HSE06+D3 run on triclinic TaW5ReS22 [P1] finished: cell volume per atom = 20.6 Å³ per atom